Formula & Case & Method & Bond length from Fe to the ligand's carboxyl O [Å] & Shortest bond length from Fe to water [Å] & Longest bond length from Fe to water [Å] \\
\hline
aqueous-phase [Fe(C$_{4}$H$_{2}$O$_{4}$)(H$_{2}$O)$_{4}$]+ & octahedral, sextet, ligand bound by 2 carboxyl O; ligand, in any protonation state: maleate & B3LYP-D4/C-PCM with no outer waters & 1.909 & 2.100 & 2.125 \\